At the strained cells' levels (r2SCAN, without spin-orbit coupling) level, ZrGeTe4 (Cmc21) shows a deformation potential E_def of the valence band of 1.9 eV.
At the strained cells' levels (r2SCAN, without spin-orbit coupling) level, ordered Mg0.5Hg0.5Se (I-42d) (temperature: 300, bands: hse06, carriers: holes, doping: 19) shows a deformation potential E_def of the valence band of 0.9 eV.
According to strained cells' levels (r2SCAN, without spin-orbit coupling), Ga4GeSb2Te (I-42m) (temperature: 600, bands: hse06, carriers: holes, doping: 19) has a deformation potential E_def of the valence band of 2.0 eV.
According to strained cells' levels (r2SCAN, without spin-orbit coupling), Rb4P2Se9 (C2/c) has a deformation potential E_def of the valence band of 0.6 eV.